DFT results

compound  space group  theory  result
TaCo$_2$Ni  Pmm2, orthorhombic  PET-OMat-S (machine-learned potential)  modulus of rigidity (Hill average) 76.47 GPa; modulus of elasticity (Hill average) 202.0 GPa; VRH Poisson's ratio 0.321; longitudinal wave velocity of the polycrystalline aggregate 4.939 km s⁻¹; polycrystalline shear wave velocity 2.537 km s⁻¹; elastic Debye temperature θ$_D$ 364.6 K
Zn$_2$SSe  P$\bar{4}$m2, tetragonal  Stillinger-Weber (force field)  modulus of rigidity (Hill average) 35.23 GPa; modulus of elasticity (Hill average) 92.72 GPa; elastic stiffness c11 121.8 GPa; elastic stiffness c12 54.97 GPa; elastic stiffness c13 69.41 GPa; elastic stiffness c33 127.7 GPa